When the aqueous oxidation of the Si-Si bond of SiH(OSiH3)(SiH3)-SiH3 (a cluster model of silicon's native oxide) by ClO⁻ (single-step oxidation in 1 M etchant, 3 extra water molecules treated explicitly) is calculated with ωB97M-V/SMD//B3LYP-D4 (remark: this method missed its lab check), the electronic energy of the reactant complex relative to the separated reactants is -29.4 kJ/mol, the electronic energy of the transition state relative to the separated reactants (2 Si-O bonds form, Si-Si breaks and O-Cl breaks) is -29.4 kJ/mol and the electronic energy of the product complex relative to the separated reactants is -552.2 kJ/mol.

We ran PBEsol on HSE06 geometries on an Os_Ga center in monoclinic Ga2O3 (charge +1, spin 1, on the Ga site with 6 O at a mean 2.00 Å, about Cs symmetry, nucleus: Os with 6 O at 1.96 to 2.06 Å, part of the defect and with the most spin) (remark: transition-metal guests' couplings missed their lab check; the orbital term is left out, and may be large; the isotropic part lacks core polarization) and found that its axial ¹⁸⁹Os hyperfine coupling b (A∥ = a + 2b) is 42.5 MHz.